Simulation summary

Cu4Ag4PO5 in P2/c, intermediate defect pair by r2SCAN (remark: doubtful: the cells may be in different spin or electronic states, so their differences needn't come from the stated change) => density of states within about 0.4 eV of the Fermi level 0.293 states/eV per atom, interaction energy of the pair (negative for attraction) -0.015 eV
AgSr2LiO4 in P4/mmm, neutral O vacancy (V(O)), pure-element reservoirs, 32-atom supercell by MS-PBEl (remark: doubtful: it includes the strain energy of another functional's geometry) => formation energy 2.1 eV
InGa2PAs2 in P3m1, Si substituting for P (site 2 of 2), 1 in 8 by PET-OMat-S (machine-learned potential) => substitution energy 1.1 eV
Cu3AsS4 in P-43m, As-site Cd (Cd(As)), on 1 of 4 sublattice sites by r2SCAN => density of states within about 0.4 eV of the Fermi level 0.442 states/eV per atom
InAlPt2Pd4 in I4/mmm by r2SCAN => transverse speed of sound in a polycrystal 2.112 km/s, elastic Debye temperature 285.0 K
AuCs5As2 in R-3m by DD-r2SCANH => theoretical band gap 1.7 eV
Nb5Mo4Ru in P4/mmm, (110) surface, 6.8 Å film by HSE06 => work function 4.7 eV
BaAgSi in Immm, (100) surface, 8.9 Å film by r2SCAN => work function 3.1 eV
Sc3GeTe2 in C2/c, Ge-site Si (Si(Ge)), on 1 of 6 sublattice sites by PBEsol => density of states within about 0.4 eV of the Fermi level 0.386 states/eV per atom
HgZnMg6Se6Te2 in Cm by HSE06 => theoretical band gap 2.2 eV
In2PtSc (001) surface in Cmcm, 15.1 Å thick by r2SCAN => density of states within about 0.2 eV of the Fermi level 0.473 states/eV per atom
HgAg2GeS3Te in Cm by mBEEF => hole mass (harmonic mean over directions) 0.794 m_e